Q: What does RPBE ΔSCF on r²SCAN+rVV10 geometries give for a Si atom (bonded to 2 H and 2 N, and to N of the surface) of intact adsorbed SiH2(NHtBu)2 on distorted form of the adsorbate-free c-TaN(100) surface (coverage 0.65 per nm²) (remark: not checked against measurements; the thin slab distorts; the surface is metastable, as it has a lower form; the slab is probably too thin, so it may be 0.4 eV off)?
A: The core-level Si 2p3/2 binding-energy shift (relative to Si bonded to 2 H and 2 N in gaseous SiH2(NHtBu)2, after adding the adsorbate-free surface's work function) is -0.71 eV.

Task: estimate the RPBE ΔSCF on r²SCAN+rVV10 geometries result for a Si atom (in H3NSi3; bonded to H and N, and to 2 Ta of the surface) of reacted trisilylamine (split into H3NSi3 (on Ta) and 6 × H (on Ta)) on clean Ta(110) (coverage 0.81 per nm²) (remark: not checked against measurements; other products may be lower).
Answer: Si 2p3/2 CLS (reference: Si bonded to 3 H and N in SiH$_3$(NSi$_2$H$_6$) gas, WF of the adsorbate-free surface added) -2.92 eV

Task: estimate the RPBE ΔSCF on r²SCAN+rVV10 geometries result for a Si atom (in a molecule with no bond to the surface; bonded to O and 3 C) of intact adsorbed SiMe3(OEt) on O(2×2)/Ru(0001) surface with hcp-site O at 1/4 ML coverage (coverage 0.99 per nm²) (remark: not checked against measurements; the hole is probably overscreened in this small cell).
Answer: core-level Si 2p3/2 binding-energy shift (relative to Si bonded to O and 3 C in gaseous SiMe3(OEt), after adding the adsorbate-free surface's work function) -0.23 eV

Task: estimate the HSE06 ΔSCF on r²SCAN+rVV10 geometries result for a Si atom (bonded to 3 H and N) of intact adsorbed SiH3(NMe2) on a-HfO$_2$ (6.7 OH/nm²) (coverage 0.84 per nm²) (remark: not checked against measurements; one small patch, and a learned potential made the glass).
Answer: core-level Si 2p3/2 binding-energy shift (relative to Si bonded to 3 H and N in gaseous SiH3(NMe2)) -0.75 eV